Calculations on B2AsSb in P3m1 (-2.4% biaxial strain in the (0001) plane, other dimensions held) with HSE06@PBE yield a calculated lowest direct bandgap of 2.197 eV.
With PBE, we obtain for zircon gadolinium orthovanadate ((110) plane strained biaxially by +1%) a largest single-site spin moment (m_max) of 6.778 μB, an E_strain of 1.276 meV atom⁻¹ and an average in-plane stress (tensile positive) of 1.591 GPa.